compound  space group  method  remark  ΔHf [eV/atom]
Co7Mo4Nb2  R3m, No. 160  DFT (PBEsol)  -  -0.13
Ti2ZrPb3O9  Pm, No. 6  r2SCAN meta-GGA  doubtful: it includes the strain energy of another functional's geometry  -2.65